1. half-Heusler ZrCoSb (No. 216), (110) surface, thickness t = 6.5 Å: DFT-PBE surface energy per unit area 1.70 J m⁻²
2. Co2NiSi6 (I4/mmm), (100) surface, 3.8 Å film: DFT (LDA) (remark: doubtful: it includes the strain energy of another functional's geometry) surface energy per unit area 1.93 J m⁻²
3. rhombohedral AuAgI2 (No. 160), (11-20) surface, thickness t = 4.6 Å: revPBE (remark: doubtful: it includes the strain energy of another functional's geometry) surface energy per unit area -0.04 J m⁻²
4. tetragonal CoAgAl2 (No. 99), (110) surface, thickness t = 6.8 Å: DFT-PBEsol surface energy per unit area 1.24 J m⁻²
5. alpha-Ti (No. 194), (11-20) surface, thickness t = 7.2 Å: DFT (LDA) surface energy per unit area 2.36 J m⁻² [experiment: Ti (P63/mmc): mean surface energy 1.7 J/m²]
6. hexagonal Cu3Sn (No. 194), (0001) surface, thickness t = 6.4 Å: DFT-PBEsol surface energy per unit area 1.16 J m⁻²
7. rutile HfO2, (100) surface, thickness t = 7.3 Å: DFT-PBE surface energy per unit area 1.26 J m⁻²
8. hexagonal NbCu (No. 194), (11-20) surface, thickness t = 8.0 Å: DFT-PBEsol surface energy per unit area 1.09 J m⁻²
9. MgHgSeTe (R3m), (11-20) surface, 8.9 Å film: DFT-PBEsol surface energy per unit area 0.26 J m⁻²
10. CuPt-ordered In2SbAs (No. 160), (11-20) surface, thickness t = 9.1 Å: MACE-MPA-0+D3(BJ) (machine-learned potential) surface energy per unit area 0.57 J m⁻²
11. hexagonal MoSn2 (No. 180), (0001) surface, thickness t = 12.3 Å: PET-MAD-S 1.6+D3(BJ) (machine-learned potential) surface energy per unit area 1.36 J m⁻²
12. rutile MoO2, (100) surface, thickness t = 6.9 Å: DFT-PBEsol surface energy per unit area 1.31 J m⁻²
13. tetragonal MnCo3 (No. 123), (110) surface, thickness t = 7.9 Å: MEAM (force field) surface energy per unit area 1.75 J m⁻²
14. hexagonal Tl3Pb (No. 194), (0001) surface, thickness t = 11.2 Å: rev-vdW-DF2 (remark: doubtful: it includes the strain energy of another functional's geometry) surface energy per unit area 0.37 J m⁻²
15. tetragonal HfNi4As2 (No. 136), (001) surface, thickness t = 5.6 Å: PET-OMat-S (machine-learned potential) surface energy per unit area 1.56 J m⁻²
16. theta-Al2O3 (No. 12), (001) surface, thickness t = 5.5 Å: DFT-PBEsol surface energy per unit area 1.13 J m⁻² [experiment: Al2O3 (phase not stated): mean surface energy 0.905 J/m² (polycrystal)]
17. orthorhombic HfTiSi4 (No. 22), (110) surface, thickness t = 4.2 Å: DFT-r2SCAN (remark: doubtful: it includes the strain energy of another functional's geometry) surface energy per unit area 1.93 J m⁻²
18. B1 AlAs, (001) surface, thickness t = 15.9 Å: DFT-PBE surface energy per unit area 0.38 J m⁻²
19. rhombohedral Hg3Zn2SeTe4 (No. 160), (11-20) surface, thickness t = 6.6 Å: DFT (LDA) (remark: doubtful: it includes the strain energy of another functional's geometry) surface energy per unit area 0.27 J m⁻²
20. PbCaO2 (Pmma), (100) surface, 9.8 Å film: SevenNet-l3i5 (machine-learned potential) surface energy per unit area 0.26 J m⁻²
21. CuAl3 (Pm-3m), (111) surface, 6.7 Å film: PET-OMAD-S (machine-learned potential) surface energy per unit area 0.88 J m⁻²
22. rutile VO2, (100) surface, thickness t = 11.5 Å: SevenNet-0 (machine-learned potential) surface energy per unit area 0.64 J m⁻²
23. monoclinic CuMgS2 (No. 12), (100) surface, thickness t = 6.7 Å: MACE-MPA-0 (machine-learned potential) surface energy per unit area 0.24 J m⁻²
24. Na5Cl3Br2 (C2/m), (001) surface, 12.8 Å film: DFT-PBE (remark: doubtful: it includes the strain energy of another functional's geometry) surface energy per unit area 0.21 J m⁻²
25. orthorhombic CoNiGeSi (No. 26), (010) surface, thickness t = 5.8 Å: SevenNet-0 (machine-learned potential) surface energy per unit area 1.68 J m⁻²
26. rhombohedral In2GaAl2P5 (No. 160), (11-20) surface, thickness t = 4.0 Å: LAK (remark: doubtful: it includes the strain energy of another functional's geometry) surface energy per unit area 0.66 J m⁻²
27. trigonal Al3AsSb2 (No. 156), (11-20) surface, thickness t = 10.6 Å: DFT-PBE (remark: doubtful: it includes the strain energy of another functional's geometry) surface energy per unit area 0.56 J m⁻²
28. wurtzite AlN, (11-20) surface, thickness t = 9.4 Å: vdW-DF-cx (remark: doubtful: it includes the strain energy of another functional's geometry) surface energy per unit area 2.76 J m⁻²
29. tetragonal InGaAl2N4 (No. 82), (100) surface, thickness t = 4.6 Å: DFT-PBEsol surface energy per unit area 2.28 J m⁻²
30. orthorhombic SnSiO4 (No. 20), (110) surface, thickness t = 5.1 Å: RPBE (remark: doubtful: it includes the strain energy of another functional's geometry) surface energy per unit area 0.34 J m⁻²
31. monoclinic HfZrCN (No. 11), (010) surface, thickness t = 6.5 Å: DFT-PBE (remark: doubtful: it includes the strain energy of another functional's geometry) surface energy per unit area 3.18 J m⁻²
32. cubic FeCo2Si (No. 225), (110) surface, thickness t = 7.8 Å: DFT-PBE (remark: doubtful: it includes the strain energy of another functional's geometry) surface energy per unit area 1.86 J m⁻²